Simulation summary

Formula & System & Theory & Remark & Peak depth of the impinging Cl relative to the slab's highest atom (negative on the vacuum side) [Å] & Projectile–W d$_{min}$ over the whole run [Å] & Maximum E$_{recoil}$ over all W atoms of the slab [eV] \\
\hline
bare W(110) & one impact of a neutral 25 eV Cl atom, incident along the normal, on a line that passes 0.87 Å from W at the top and 0.84 Å from W 2.1 Å below the top, slab at 0 K & r2SCAN molecular dynamics & one trajectory, not a mean & -1.00 & 1.53 & 7.53 \\